First-principles data

[r²SCAN] La2TiPdAs2O2 [P-4m2, #115]: minimum La–O interatomic distance = 2.38 Å, minimum Pd–As interatomic distance = 2.54 Å, minimum Ti–As interatomic distance = 2.54 Å
[r²SCAN] Rb2(PF6)Cl [C2/m, #12]: minimum P–F interatomic distance = 1.61 Å, minimum Rb–F interatomic distance = 2.97 Å, minimum Rb–Cl interatomic distance = 3.41 Å